{"formula": "BaPtGe3", "sg": "I4mm, #107", "xc": "linear response in r²SCAN", "electron-phonon interaction constant λ": 0.40}
{"formula": "Rb3BP2", "sg": "C2/c", "case": "(110) surface", "xc": "r2SCAN", "γ_surf [J/m2]": 0.24}
{"formula": "ScHfSi2", "sg": "Amm2", "xc": "r2SCAN", "product of bulk resistivity and electron mean free path [10⁻¹⁶ Ω m²]": 19.2, "ρλ along the best axis [10⁻¹⁶ Ω m²]": 11.3, "worst-axis ρλ product [10⁻¹⁶ Ω m²]": 30.5, "spin polarization of the current (negative for minority spin) [%]": 0.00}
{"formula": "ScCoB4", "sg": "Pbam, #55", "xc": "r²SCAN, with independent particles", "extinction coefficient κ of the film at a wavelength of 365 nm": 2.23, "refractive index n of the film at 365 nm": 3.00}
{"formula": "stannite Cu2MgSnS4", "xc": "r²SCAN+rVV10", "modulus of rigidity (G) [GPa]": 26, "E [GPa]": 69}
{"formula": "AgHg2BS4", "sg": "Pmn21", "xc": "r2SCAN", "D_calc [g/cm^3]": 6.46, "energy relative to competing phases [meV/atom]": 29, "cohesive energy Ec [eV/atom]": 3.00}
{"formula": "MgHg2Se3", "sg": "Cc", "xc": "r²SCANh", "calculated bandgap [eV]": 1.06}
{"formula": "PbNb2O6", "sg": "C2/c, #15", "xc": "r2SCAN", "κ_lat along the a axis at room temperature from the phonon Boltzmann equation in r2SCAN [W m⁻¹ K⁻¹]": 2.60, "b-axis lattice thermal conductivity at room temperature from the Boltzmann transport equation with r2SCAN [W m⁻¹ K⁻¹]": 3.10, "κL along c at room temperature (r2SCAN-BTE) [W m⁻¹ K⁻¹]": 3.43, "phonon mean free path at 50% cumulative lattice thermal conductivity at room temperature (BTE, r2SCAN) [nm]": 18.6, "isotope-pure κph at room temperature, averaged over directions (BTE, r2SCAN) [W m⁻¹ K⁻¹]": 3.05, "Γ_4ph/Γ_total of heat-carrying phonons at room temperature (r2SCAN, BTE) [%]": 7.9}
{"formula": "RhPd3", "sg": "I4/mmm, #139", "xc": "r2SCAN", "D_calc [g/cm^3]": 11.85, "energy relative to competing phases [meV/atom]": 57, "cohesive energy Ec [eV/atom]": 4.37, "density of states at the Fermi energy [per eV per atom]": 0.86}
{"formula": "NbCrSi", "sg": "P-62m, #189", "xc": "PBEsol", "cell volume per atom [Å^3/atom]": 13.7}
{"formula": "CuGa3P2Se2", "sg": "P-4m2, #115", "xc": "r²SCAN+rVV10", "formation energy from the elements [eV/atom]": -0.53}
{"formula": "CrSnAsO6", "sg": "P-31c, #163", "case": "double counting: following, bands: r2scan, kelvin: 600, wavelength: 633", "xc": "r²SCAN+DMFT at 600 K with no U on the anions, paramagnetic, at long wavelengths", "DMFT refractive index n in the long-wavelength limit": 2.323}
{"formula": "Lu2Se2S", "sg": "Immm, #71", "xc": "AMSET without the carriers' screening of phonons (r²SCAN's bands fitted to HSE06's, with spin-orbit coupling)", "p-type carrier mobility at 600 K computed with AMSET [cm² V⁻¹ s⁻¹]": 17, "peak thermoelectric power factor (PF) for holes calculated with AMSET at 600 K [μW/(cm K²)]": 4.0, "AMSET thermopower at 600 K for 10¹⁹ cm⁻³ hole doping [μV/K]": 283, "p-type zT_max at 600 K for an assumed κ_lat": 0.16, "AMSET-calculated p-type mobility at 600 K along the axis with the second-highest mobility [cm² V⁻¹ s⁻¹]": 13, "hole POP scattering rate at 600 K (undoped crystal) [per ps]": 220.7}
{"formula": "Pt2Te2Se", "sg": "R-3m, #166", "xc": "r2SCAN", "incompressibility [GPa]": 35}
{"formula": "Zn2TeS", "sg": "I-42d", "measured": "ZnS0.5Te0.5 (alloy): band gap 2.36 eV", "xc": "G0W0 with spin-orbit coupling", "calculated bandgap [eV]": 2.75}
{"formula": "La2Rh2Sn", "sg": "P4/mbm, #127", "xc": "r²SCAN, from the optical spectrum", "ωp,intra [eV]": 3.47}
{"formula": "MgSn2O5", "sg": "Cmcm, #63", "xc": "r2SCAN", "effective hole mass mh* along the direction of largest mass [m0]": 16.27, "separation ΔE between the top valence band and the next lower band at the hole band edge [eV]": 0.35, "closest approach in energy of the top valence band to the next lower band around the VBM [eV]": 0.14, "energy separation between the VBM and the opposite-spin valence band edge [eV]": 0.00}
{"formula": "Ag2CdSiTe3S", "sg": "P1", "xc": "r²SCAN with independent particles and HSE06's gap, at long wavelengths", "zero-frequency birefringence at the independent-particle level": 0.099, "zero-frequency IPA refractive index n(0)": 2.79}
{"formula": "Y2Te5", "sg": "Cmcm, #63", "xc": "Boltzmann equation in r²SCAN+rVV10", "mean relative phonon linewidth at room temperature (r2SCAN) [%]": 1.6}
{"formula": "Sr2Ti3O8", "sg": "C2/m, #12", "xc": "HSE06", "remark": "without LO-TO splitting", "ω_max(Γ) [cm^-1]": 707}
{"formula": "pyrite-type MgSe2", "xc": "r²SCAN's bands fitted to HSE06's (with spin-orbit coupling)", "electronic band gap used (HSE06 hybrid functional, spin-orbit effects included) [eV]": 2.64}
{"formula": "MgMoN2", "sg": "P63/mmc", "xc": "r²SCAN with the gap of HSE06, with independent particles", "largest principal refractive index in the long-wavelength limit": 3.44, "Wemple–DiDomenico oscillator energy [eV]": 4.7}
{"formula": "Li2SrAg2", "sg": "P4/mmm", "xc": "r2SCAN", "D_calc [g/cm^3]": 4.52, "energy relative to competing phases [meV/atom]": 12, "cohesive energy Ec [eV/atom]": 2.33, "density of states at the Fermi energy [per eV per atom]": 0.38}
{"formula": "ScInSe3", "sg": "Cmc21, #36", "xc": "r²SCAN+rVV10", "κ_lat along the a axis at room temperature from the phonon Boltzmann equation in r2SCAN [W m⁻¹ K⁻¹]": 6.19, "b-axis lattice thermal conductivity at room temperature from the Boltzmann transport equation with r2SCAN [W m⁻¹ K⁻¹]": 0.94, "κL along c at room temperature (r2SCAN-BTE) [W m⁻¹ K⁻¹]": 4.66, "phonon mean free path at 50% cumulative lattice thermal conductivity at room temperature (BTE, r2SCAN) [nm]": 61.5, "isotope-pure κph at room temperature, averaged over directions (BTE, r2SCAN) [W m⁻¹ K⁻¹]": 3.98, "Γ_4ph/Γ_total of heat-carrying phonons at room temperature (r2SCAN, BTE) [%]": 11.1}